Calculated properties

r2SCAN+D4 gives a (100) slab of Bi2 Cd1 Cl2 O4 Zn1 (Pm, No. 6) an E_surf of 0.4 J m⁻². r²SCAN predicts that the (10-11) surface of β-Li3N (P63/mmc) has an E_surf of 0.8 J m⁻². r²SCAN gives orthorhombic perovskite LaInO3 a shear modulus G of 63 GPa and a modulus of elasticity of 167 GPa. r2SCAN+rVV10 predicts that BiSb3S6 (P21/m) has an atomic volume of 26 Å^3/atom. r²SCAN gives Bi2 Nb4 Ta19 (P4/mmm, No. 123) an atomic volume of 19 Å^3/atom. r²SCAN predicts that B2 Ge1 O4 (R-3, No. 148) has a total magnetic moment per atom of 0.0 Bohr magnetons per atom. r2SCAN+rVV10 predicts that Ca2PtTiO6 (P21/c) has an E_f of -2.7 eV/atom. r²SCAN predicts that Sc10C3O8 (P-1) has an E_f of -2.8 eV/atom. r²SCAN predicts that a (102) slab of N3 Ti2 V1 (Pnma, No. 62) has a work function φ of 3.0 eV. r2SCAN+rVV10 predicts that Mg4In4SiTe12 (P3) has a bulk elastic modulus of 27 GPa. r2SCAN+rVV10 predicts that Hg1 Mg1 O2 (R-3m, No. 166) has a D_calc of 8.12 g/cm³, a decomposition energy (negative if stable) of 1 meV atom⁻¹ and a cohesive energy Ec of 3.80 eV/atom. HSE gives Al16 In14 Sb32 Sn1 Tc1 (P-42m, No. 111) a calculated band gap of 0.3 eV. GGA-PBEsol gives a (10-10) slab of Ga2 Ir1 La6 (P-62m, No. 189) a work function φ of 2.6 eV. G0W0 from r2SCAN (with r2SCAN's spin-orbit coupling added) gives wurtzite ZnTe a calculated direct bandgap Eg,dir (G0W0 with SOC) of 2.28 eV and a calculated G₀W₀+SOC gap difference Eg(direct) − Eg(fundamental) of 0.00 eV. r²SCAN gives Pt1 V1 (P4/mmm, No. 123) (elements: metals) a lowest antisite pair formation energy of 1.54 eV. r²SCAN predicts that S2 Sc1 (P-1, No. 2) has an atomic volume of 20 Å^3/atom.